First-principles data

r2SCAN+rVV10 run on hexagonal BAs (P63/mmc), biaxial ε∥ = +3%, (0001) plane finished: strain energy Es = 43.40 meV/atom, half-trace of the in-plane stress tensor (compression negative) = 11.70 GPa